Task: estimate the r2SCAN on HSE06 geometries result for Fe incorporated on the Si sublattice (Fe(Si)) in quartz (silicon(IV) oxide) in P3₂21 (charge -1, spin 5/2, about C2 symmetry, nucleus: O with 1 Si at 1.58 Å and 1 Fe at 1.84 Å, 1.84 Å from the atom with the most spin, mean of 2 alike).
Answer: electric quadrupole interaction constant eQV_zz/h of O-17 -3.05 MHz and atomic spin population (Voronoi partitioning) 0.186 electrons

Q: What does r2SCAN ΔSCF give for an O atom (of a hydroxyl; neighbours In at 2.15 Å (which has 6 O), Zn at 2.25 Å (5 O), In at 2.31 Å (6 O); H at 0.975 Å; 0.97 Å from the defect) at interstitial H (charge -1; as a hydroxyl; nearest metals Ga at 2.7 Å, In at 2.8 Å, In at 2.8 Å, Zn at 2.9 Å and In at 2.9 Å) in amorphous InGaZnO4 (remark: a learned potential made the glass; it may ionize in a larger cell; metals trap two of the electrons, and in HSE06 such forms are almost never as stable as charge +1; without the cell's charged background, about 0.2 eV higher per unit of positive charge)?
A: The oxygen 1s core-level binding energy minus its mean value in the film without defects is 0.75 eV.